## ordered Hg0.75Zn0.25Se0.25Te0.75 (Pmm2, No. 25)
GGA-PBEsol results
ΔEf: -0.22 eV/atom

## ZnPbBi2 (I-42d)
vdW-DF-cx results
remark: doubtful: it includes the strain energy of another functional's geometry
ΔEf: 0.22 eV/atom

## Zn2ZrY (Fm-3m, No. 225)
rev-vdW-DF2 results
ΔEf: -0.28 eV/atom

## K2NiF4-type Ca2SiO4 (I4/mmm, No. 139)
LAK results
ΔEf: -3.16 eV/atom
lab value: Ca2SiO4 (β (larnite), P21/c): formation enthalpy = -2255 kJ/mol (298.15 K)